{"compound": "trigonal In3GaN4 (indium gallium nitride)", "space_group": "P3m1", "system": "(0001)-plane biaxial strain: +1.5%, cell clamped out of plane", "method": "GGA-PBEsol", "mean nearest-neighbour (NN) spacing [Å]": 2.092, "minimum first-shell distance around Ga [Å]": 1.941, "maximum first-shell Ga–neighbour separation r_max [Å]": 2.094}
{"compound": "Sn3ZnO4 (tin zinc oxide)", "system": "sheet, under an in-plane biaxial strain of +4.5%", "method": "GGA-PBEsol", "mean nearest-neighbour (NN) spacing [Å]": 2.118, "out-of-plane distance between the outermost atoms [Å]": 2.253, "minimum first-shell distance around Sn [Å]": 2.226, "maximum first-shell Sn–neighbour separation r_max [Å]": 2.325}
{"compound": "NbSe2", "system": "sheet, +2% uniaxial strain along a shortest lattice vector", "method": "GGA-PBE", "mean nearest-neighbour (NN) spacing [Å]": 2.609, "out-of-plane distance between the outermost atoms [Å]": 3.342, "minimum first-shell distance around Nb [Å]": 2.609, "maximum first-shell Nb–neighbour separation r_max [Å]": 2.626, "lateral strain ε_lat (in-plane) [%]": -0.757}
{"compound": "monoclinic In2Te3 (indium telluride)", "space_group": "Cc", "system": "at the lattice parameters of Ga2Te3", "method": "LDA", "mean nearest-neighbour (NN) spacing [Å]": 2.705, "average nearest-neighbor distance at the 4-coordinate In site [Å]": 2.740}
{"compound": "GeGa2Te4", "space_group": "I-4m2", "system": "on the lattice of GeSc2Te4", "method": "GGA-PBEsol", "mean nearest-neighbour (NN) spacing [Å]": 2.822, "average nearest-neighbor distance at the 6-coordinate Ga site [Å]": 2.878}
{"compound": "Zr4CN2", "space_group": "I4/mmm", "system": "+3% uniaxial strain along [110], other dimensions held", "method": "GGA-PBEsol", "mean nearest-neighbour (NN) spacing [Å]": 2.273, "minimum first-shell distance around Zr [Å]": 2.208, "maximum first-shell Zr–neighbour separation r_max [Å]": 2.323}
{"compound": "trigonal Sb2GaP3", "space_group": "P3m1", "system": "at the lattice parameters of In2GaP3", "method": "GGA-PBE", "mean nearest-neighbour (NN) spacing [Å]": 2.449, "average nearest-neighbor distance at the 4-coordinate Sb site [Å]": 2.609}
{"compound": "trigonal InGaP2 (indium gallium phosphide)", "space_group": "P3m1", "system": "at the lattice parameters of InGaAs2", "method": "GGA-PBEsol", "mean nearest-neighbour (NN) spacing [Å]": 2.498, "average nearest-neighbor distance at the 4-coordinate P site [Å]": 2.548}
{"compound": "RuMoN2", "space_group": "P-6m2", "system": "on the lattice of TiMoN2", "method": "GGA-PBE", "mean nearest-neighbour (NN) spacing [Å]": 2.126, "average nearest-neighbor distance at the 6-coordinate Ru site [Å]": 2.252}
{"compound": "tetragonal In2BiF (indium bismuth fluoride)", "space_group": "P4/nmm", "system": "(001)-plane biaxial strain: -2.4%, cell clamped out of plane", "method": "PBE+D3(BJ)", "mean nearest-neighbour (NN) spacing [Å]": 2.784, "minimum first-shell distance around F [Å]": 2.455, "maximum first-shell F–neighbour separation r_max [Å]": 2.455}
{"compound": "orthorhombic CuYS2 (copper yttrium sulfide)", "space_group": "Pnma", "system": "at the lattice parameters of CuSbS2", "method": "PBE+D3(BJ)", "mean nearest-neighbour (NN) spacing [Å]": 2.375, "average nearest-neighbor distance at the 3-coordinate Y site [Å]": 2.641}
{"compound": "rhombohedral PbSc2B2O7", "space_group": "R32", "system": "+2% axial strain along [0001] at fixed cross-section", "method": "r²SCAN", "mean nearest-neighbour (NN) spacing [Å]": 1.616, "minimum first-shell distance around Pb [Å]": 2.617, "maximum first-shell Pb–neighbour separation r_max [Å]": 2.617}
{"compound": "SnGe2N4", "space_group": "R3m", "system": "+2.4% shear strain between [1-100] and [11-20]", "method": "GGA-PBEsol", "mean nearest-neighbour (NN) spacing [Å]": 1.977, "minimum first-shell distance around N [Å]": 1.910, "maximum first-shell N–neighbour separation r_max [Å]": 2.141}
{"compound": "GeSi9", "space_group": "R3m", "system": "on the lattice of SnSi9", "method": "GGA-PBE", "mean nearest-neighbour (NN) spacing [Å]": 2.413, "average nearest-neighbor distance at the 4-coordinate Ge site [Å]": 2.443}
{"compound": "rhombohedral NbTaC2 (niobium tantalum carbide)", "space_group": "R-3m", "system": "at the lattice parameters of HfTaC2", "method": "GGA-PBEsol", "mean nearest-neighbour (NN) spacing [Å]": 2.252, "average nearest-neighbor distance at the 6-coordinate Nb site [Å]": 2.271}
{"compound": "GeBi2Te4", "system": "sheet, uniaxial strain of +1.6% in the sheet plane, transverse to the shortest primitive vector, no Poisson relaxation", "method": "GGA-PBE", "mean nearest-neighbour (NN) spacing [Å]": 3.052, "out-of-plane distance between the outermost atoms [Å]": 10.97, "minimum first-shell distance around Ge [Å]": 3.029, "maximum first-shell Ge–neighbour separation r_max [Å]": 3.042}